| Formula | Space group | System | Theory | Result |
|---|---|---|---|---|
| orthorhombic TiSi₃C₄ | Amm2, no. 38 | - | LC-ωPBE | calculated band gap Eg 7.40 eV |
| tetragonal Ti₄PtZn | P4/mmm, no. 123 | - | DFT-PBEsol | volume 15.6 Å^3/atom |
| hexagonal Cu₆ZnGe | P-6m2, no. 187 | - | SevenNet-0 (machine-learned potential) | lowest optical-branch frequency at the BZ center (negative for an imaginary mode) 61.51 1/cm |
| trigonal InGa₂Al₃Sb₆ | P3m1, no. 156 | - | PET-OMat-S (machine-learned potential) | formation enthalpy -0.12 eV atom⁻¹ |
| tetragonal Cd₂SnSiP₄ | I-4, no. 82 | ε_biax = -1.2% in the (110) plane | PET-OMat-S (machine-learned potential) | strain energy Es 2.586 meV/atom; avg. in-plane stress (+ = tension) -1.490 GPa |
| gamma-P3N5 | Imm2 | -3% uniaxial strain along [100] | DFT-HSE06 | calculated lowest direct band-gap energy E_dir 4.889 eV |
| Cu2CdGeSeTe3 | Cm | -0.75% biaxial strain in the (001) plane | DFT-HSE06 | calculated band gap Eg 0.73 eV |
| La3Ge | I4/mmm | - | PET-OMAD-S (machine-learned potential) | elastic stiffness coefficient c44 14.39 GPa; νH 0.320 |